DFT results

Within PBEsol, Y3LuB4 (Cm) (+1.6% biaxial strain in the (001) plane) is found to have a mean atomic volume of 18 Å3/atom.